HISS run on 4H-SiC in P63mc, Al on Si's site next to a vacancy of Si, on the hexagonal site of Si and the quasi-cubic site of Si, net spin 2 μB at charge -1 and 3 μB at charge -2 (remark: the same atoms are lower as another defect; the spin is unsure; may be a broken-symmetry spin state; the pair isn't bound at some charges) finished: mass-weighted displacement ΔQ between the charge states (-1/-2) = 0.68 amu^½ Å, largest displacement of an atom between the charge states (-1/-2) = 0.07 Å